crystal, space group, system, theory, remark, result
Mg2KGaS4, I-42m, -, DFT (PBEsol), -, bulk modulus 41 GPa
Sr2YS3, P-3m1, on the lattice of Ca2YS3, r2SCAN meta-GGA, -, "density of states within about 0.2 eV of the Fermi level 0.210 states/eV per atom; Drude plasma energy (mean over directions) 3.547 eV; Drude plasma energy (in the basal plane) 4.157 eV; Drude plasma energy (along c) 1.789 eV; resistivity times mean free path, ρλ (mean over directions) 28.31 10⁻¹⁶ Ω m²; resistivity times mean free path, ρλ (in the basal plane) 20.71 10⁻¹⁶ Ω m²"
Sc2ZrIn, P4/mmm, -1% biaxial strain in the (001) plane, PET-OMAD-S (machine-learned potential), doubtful: it relaxed to a cell whose proportions differ from the given one's by over 8%, volume 22.1 Å³/atom
MgZn2S3, Imm2, -, DFT (PBEsol), -, calculated smallest direct gap 2.425 eV
Pb2CdS3, P-3m1, -, DFT-LDA, -, elastic constant C13 56.13 GPa; elastic constant C33 101.2 GPa; elastic constant C44 38.41 GPa; Poisson's ratio (Hill average) 0.316; longitudinal speed of sound in a polycrystal 3.869 km/s; transverse speed of sound in a polycrystal 2.008 km/s
PtSe, P42/mmc, fixed PtS cell, HSE06 hybrid DFT, -, calculated smallest direct gap 1.721 eV
ordered AgBS1.5Se0.5, C2, -, PET-OMat-S (machine-learned potential), -, formation energy -0.20 eV/atom
MoRu3Si2, P4/mmm, -, HSE06 hybrid DFT, -, volume 12.8 Å³/atom
PbSi3, C2/m, -, r²SCAN-L, -, density of states within about 0.2 eV of the Fermi level 0.052 states/eV per atom
ordered Mg0.25Cd0.25Zn0.5Te0.75Se0.25, Cm, -, r2SCAN meta-GGA, -, mean electron effective mass 0.14 m_e
K2HfH6, P-62m, biaxially strained by +0.5% in the (0001) plane, HSE06 hybrid DFT, -, calculated band gap 4.91 eV
Ti2Ag4Ni2B, I4/mmm, -, DFT (PBEsol), -, volume 14.4 Å³/atom
NaCu3O2, P-3m1, -, DFT (PBEsol), doubtful, mean electronic relative permittivity 6.252; long-wavelength refractive index (mean over directions) 2.501
SiGeN2O, P1, -, r2SCAN meta-GGA, -, calculated band gap 4.12 eV
AgSr2LaSe4, P2/m, -, r²SCAN+SOC, -, mean electron effective mass 0.51 m_e
KTiO3, C2/m, -, HSE06 hybrid DFT, -, volume 12.3 Å³/atom
Ta3HfC4, Pmmm, -, r2SCAN meta-GGA, -, density of states within about 0.2 eV of the Fermi level 0.300 states/eV per atom
LuZnPO, R-3m, "-2.4% uniaxial strain along [1-100], other dimensions held", r2SCAN meta-GGA, -, mean distance to the nearest neighbour 2.262 Å; shortest distance from P to its first shell of neighbours 2.320 Å; longest distance from P to its first shell of neighbours 2.534 Å
ordered In0.8Ga0.2P0.8Sb0.2, Imm2, at p = 6 GPa, DFT (PBEsol), -, lowest optical phonon at the zone centre (negative if imaginary) 16.29 cm⁻¹
Ag2Au, I4/mmm, +1% biaxial strain in the (001) plane, DFT (PBEsol), without LO-TO splitting, highest zone-center phonon frequency 162 cm-1
Li2TlGaTe4, I-4, -1% uniaxial deformation along [001], r2SCAN meta-GGA, -, lowest optical phonon at the zone centre (negative if imaginary) 41.06 cm⁻¹; mean electronic relative permittivity 7.696; long-wavelength refractive index (mean over directions) 2.774
Zr2TiNi, P4/mmm, -, PET-OMAD-S (machine-learned potential), -, volume 17.6 Å³/atom
ordered CuInSe0.5S0.5Te, C2, -, HISS, -, calculated smallest direct gap 1.360 eV; hole mass (harmonic mean over directions) 0.256 m_e
2H-TaS2, P63/mmc, +1.5% biaxial strain in the (0001) plane, HSE06+D3(BJ), -, lowest optical phonon at the zone centre (negative if imaginary) 34.70 cm⁻¹